DFT results

- dinickel silicide (Pnma), additional atom of titanium, kick-out configuration on an Ni site: DFT (r2SCAN) Bader charge on Ti 1.44 e, Ti site moment, m(Ti) 0 Bohr magnetons, relaxation volume 24.8 Å^3, closest Ti-Si contact 2.52 Å, closest Ti-Ni contact 2.59 Å
- Ir (Fm-3m), free-standing 0.44 nm diameter [111] nanowire, 7 atoms per repeat, in a competing spin state with moments of up to 0.79 μB that sum to 4.14 μB: PBEsol on rescaled r²SCAN geometries (remark: not checked against measurements; another spin state competes) specific ballistic conductance G_b/A along the wire axis at T = 300 K 0.383 ×10¹⁵ S/m²
- NH3-assisted Si(NHSiH3)2(NH2)-NH2 + H2O reaction (aqueous Si–N cleavage, silicon nitride cluster model), explicit solvation by 3 further H2O, 1 mol dm⁻³ etchant, by an associative mechanism: ωB97M-V/C-PCM//B3LYP-D4 (remark: this method missed its lab check; the change with temperature is unreliable; ωB97M-V's Si-N barriers are far below those from measured etch rates) log10 k (Eyring, per bond, k in s⁻¹, 80 °C, 1 M etchant) -0.9
- cyclo[CH(SiI)CHCHCHCH]/Mo5Si3(110) adsorption system (Si-terminated surface): r²SCAN+rVV10//rev-vdW-DF2 (remark: the same calculation in rev-vdW-DF2 missed its lab check; a bond is so stretched that an adsorbate may be little more than its pieces) formation energy relative to HI(g), SiH4(g), CH4(g) and H2(g) 3.77 eV
- gas-phase dissociation Rh(iPr-amd)(C2H4) → Rh(C2H4) + iPr-amd, iPr-amd: N,N'-diisopropylacetamidinato: r²SCAN-D4//ωB97X-D3(BJ) (remark: not checked against measurements) bond dissociation energy (BDE) at 0 K 3.24 eV
- an O vacancy near the interface of SiO2 on Si(111), 2.5 Å into the amorphous SiO2 from interface 2, at a site bonded to 2 Si: HISS (remark: one site in one model; a metastable level in HSE06; the carrier is trapped on other atoms nearby; its rebonding leaves an atom further out short of a bond; the defect moves or rebonds away from this site; the same calculation in HSE06 missed its lab check) (+2/+1) charge transition level above the Si VBM 0.60 eV
- a-InZnO (In:Zn = 1:3), Zn atom (neighbours O at 1.94, 1.96 and 1.97 Å; H at 1.69 Å; nearest metal Zn at 2.66 Å; 1.69 Å from the defect) at an O vacancy holding two H (charge 0; as two H on metals; the missing O was bonded to 1 In and 3 Zn; nearest metals In at 2.0 Å, Zn at 2.1 Å, Zn at 2.1 Å, Zn at 2.3 Å and In at 3.3 Å): LAK ΔSCF on r²SCAN geometries (remark: not checked against measurements; a learned potential made the glass) core-electron binding energy shift ΔCEBE of Zn 2p from the Zn mean in the defect-free film -0.37 eV
- an O vacancy near the interface of SiO2 on the polar faces of 4H-SiC (model 3), 5.3 Å into the amorphous SiO2 from interface 1, the Si face, (0001), of 4H-SiC against SiO2, at a site bonded to 2 Si: hybrid DFT (HSE06) (remark: one site in one model) net spin polarization N↑ − N↓ in charge state 0 0.00 Bohr magnetons, closest Si–Si distance across the vacancy at charge 0 2.57 Å
- saturated AlN(10-10) with one Al–OH bond per topmost Al and one N–H bond per topmost N, band of the N-H stretch of weakly hydrogen-bonded NH bonded to three Al (2 modes per cell) at the reacting site before the step O-H* + MoO2Cl2 → O-MoO2Cl* + HCl, simulation cell of 0.9 nm²: rev-vdW-DF2 (remark: not checked against measurements) IR intensity per cell with the field normal to the surface 34 km/mol
- trinickel silicide (Pm-3m), V_Ni–Br complex: DFT (r2SCAN) (remark: not checked against measurements; the small cell strains the interstitial, raising its energy) log10 of the vacancy concentration per host atom required to trap 50% of the Br at 100 °C -61.2, log10 of the vacancy concentration per host atom required to trap 50% of the Br at 400 °C -33.9, log10 of the vacancy concentration per host atom required to trap 50% of the Br at 800 °C -21.2
- LiF (100) surface, ligand transfer F* + Si(CH3)4 → CH3* + SiF(CH3)3, which hands CH3 to a top Li atom (originally bonded to 5 F), cell area 1.18 nm²: rev-vdW-DF2//r²SCAN+rVV10 (remark: r2SCAN+rVV10 missed its lab check on barriers; a lower path may exist; includes a rearrangement after desorption) overall activation energy with desorption included, taken as the largest climb from any state to a later one 2.93 eV
- In-Ga-Zn oxide (amorphous, 2:1:1 metal atomic ratio), O atom (bonded to 2 In, 1 Ga and 1 Zn; to 3 In, 1 Ga and 1 Zn without the defect; 2.70 Å from the defect) at an O vacancy holding two H (charge 0; as two H on metals; the missing O was bonded to 1 In, 2 Ga and 1 Zn; nearest metals Ga at 1.7 Å, Zn at 1.8 Å, In at 2.2 Å, Ga at 3.1 Å and In at 3.7 Å): LAK on r²SCAN geometries (remark: such values missed their lab check; a learned potential made the glass) nuclear quadrupole coupling constant C_Q of ¹⁷O 2.90 MHz
- Ge dangling bond backed by two Si and one Ge near the interface of SiO2 on relaxed Si0.5Ge0.5(001), 0.9 Å into the Si0.5Ge0.5 from interface 1, total charge 0, reaction: Ge-H + H′2 → Ge-H′ + HH′: HSE06 + transition-state theory with a kT/h prefactor (remark: one path at one site in one model; HSE06 and r2SCAN have different tops; this method missed its lab check) decadic logarithm of the forward rate constant in 1/s, corrected for zero-point energy, at 125 °C -22.4, decadic logarithm of the forward rate constant in 1/s, corrected for zero-point energy, at 400 °C -7.7, log10 k_r (s⁻¹, ZPE-corrected, T = 125 °C) -22.4, log10 k_r (s⁻¹, ZPE-corrected, T = 400 °C) -7.7
- zinc-blende SiGe, Hg_Si defect, an ordered alloy, charge 0, spin 1, about C3v symmetry, nucleus: Ge with 4 Si at 2.40 to 2.41 Å, 3.83 Å from the atom with the most spin, mean of 6 alike: hybrid DFT (HSE06) (remark: the ground state is unsure; the isotropic part lacks core polarization) isotropic hyperfine coupling A_iso of the ⁷³Ge nucleus -3.04 MHz, anisotropic ⁷³Ge hyperfine coupling constant b (A∥ = a + 2b) -1.09 MHz
- Pt(111) (clean surface), ordered monolayer of the carboxylic acid C5H10O2 (R-COOH → RCOO* + ½ H2, R = butyl), 5 molecules/nm², 1 per cell: r²SCAN+rVV10 on rev-vdW-DF2 geometries (remark: this kind of calculation missed its lab check; such changes were mostly too negative) ΔΦ -2.24 eV
- added In atom in a-Ta4N5, relaxed from the largest voids, site-averaged: PBEsol on r²SCAN geometries (remark: the same calculation in r2SCAN missed its lab check; a learned potential made the glass; other atoms move most in some hops; single hops understate the barrier to diffusion) activation energy of the lowest-barrier elementary jump 1.54 eV